{"formula": "IrMn4Ta5", "sg": "P4/mmm", "case": "uniaxial strain ε = +2.4% along [110]", "xc": "HSE06", "density of states N(E) averaged over approximately EF ± 0.2 eV [states/eV per atom]": 0.408}